Simulation summary

When the recoil ejection of Hf from the surface of fluorinated m-HfO2(001), 7.6 F nm⁻² in bridging sites (kick 50° from the outward normal at a random open azimuth to the Hf atom, which has 4 Hf-O and 2 Hf-F bonds to the surface and lies 1.13 Å below the highest atom, 1.06 nm² cell at 0 K) is calculated with r²SCAN molecular dynamics (remark: not checked against measurements), the outward kinetic energy left to the HfO2 once it has escaped (estimated after a recoil of 41.04 eV) is 3.99 eV and the outward kinetic energy left to the HfO2 once it has escaped (estimated after a recoil of 55.8 eV) is 9.39 eV.